Calculated properties

With rev-vdW-DF2, we obtain for the reaction SiH2Br2* → SiHBr2* + H* on Mo(111) (remark: this method missed its lab check; it probably has a faster way to split; the saddle is mainly another motion than the bond's breaking; further bonds break past the saddle) an activation energy from the adsorbed reactant of 0.02 eV and a transition-state energy relative to the gas-phase reactant of -0.87 eV.
With rev-vdW-DF2, we obtain for the surface reaction CH₂CH(CH)O_ads → CH₂CHO_ads + CH_ads over Ir(111) (remark: this method missed its lab check) an activation energy from the adsorbed reactant of 0.36 eV.
With RPBE//rev-vdW-DF2, we obtain for the reaction SiI3OCH(CH3)2* → SiI2OCH(CH3)2* + I* on Si-terminated C54-TiSi2(111) (remark: the reactant is unbound in this method, so this means little) an activation energy from the adsorbed reactant of 0.37 eV.
With r²SCAN+rVV10//rev-vdW-DF2, we obtain for the dissociation of adsorbed CH₂C into adsorbed CHC and H on the Hf/N-terminated HfN(100) surface (remark: the same calculation in rev-vdW-DF2 missed its lab check; the program warned about an electronic state) an activation energy from the adsorbed reactant of 0.34 eV.